DFT results

When a (001)-oriented film of NiPd4 (roughly 9 Å in thickness, a {100} face of the cubic parent, outermost palladium substituted with lithium) is calculated with PBEsol, the mean density of states in a window of roughly ±0.2 eV centred on EF is 0.985 states/eV per atom, the spin polarization near the Fermi level is -54.07 % and the largest atomic spin magnetic moment is 0.596 μ_B.

When the (010) surface of TaNbMoP3 (Cm) (4.9 Å film) is calculated with HSE03+SOC, the work function Φ is 4.37 eV.

We ran HSE06 on the (110) surface of LaRu2AlO6 (Pmn21) (8.9 Å film) and found that its ionization potential (IP) is 4.30 eV.

When a neutral Ga-site vacancy (V_Ga) (site 4 of 4) in monoclinic ordered In0.125Ga0.5Al0.375N (Pm) (64-atom host supercell) is calculated with r²SCAN (remark: doubtful), the calculated maximum gap around the Fermi energy is 1.194 eV.

When monoclinic AgAuPd2V2 (C2) is calculated with PET-OMat-S (machine-learned potential), the mean atomic volume is 15.2 Å³ per atom.

When the (11-20) surface of TaV3Ga2C2 (P3m1) (5.9 Å film) is calculated with HSE06, the work function Φ is 3.75 eV.

When orthorhombic Fe4Ni3Rh (Pmma) is calculated with r²SCAN, the mean density of states in a window of roughly ±0.4 eV centred on EF is 0.764 states/eV per atom, the spin polarization near the Fermi level is -61.55 % and the largest atomic spin magnetic moment is 3.115 μ_B.

When a (100) film of Ca2Au2Al (about 15 Å thick (on the ordered crystal's own axes)) is calculated with vdW-DF-C09, the work function Φ is 2.22 eV.

We ran rVV10 on an ultrathin sheet of monoclinic Br6ReTl2 (C2/m) (number of layers: 2) (remark: not the ground state) and found that its ionization potential (IP) is 5.72 eV.

We ran r²SCAN on a neutral Au-site vacancy (V_Au) (next to 4 Ag and 8 Au) in tetragonal AgAu4Ni (P4/mmm) (24-atom host supercell) and found that its mean outward displacement of first-shell atoms from the defect site is -0.031 Å and its maximum host-atom displacement Δr_max is 0.051 Å.

We ran PBEsol on the (010) surface of Y2Se2Te (Immm) (8.4 Å film) and found that its EA is 3.82 eV.

When an Ir-on-Si substitution (Ir_Si) in hexagonal Co3Si (P6_3/mmc) (1 out of 6) is calculated with r2SCAN+SOC, the ΔE_sub is 1.71 eV.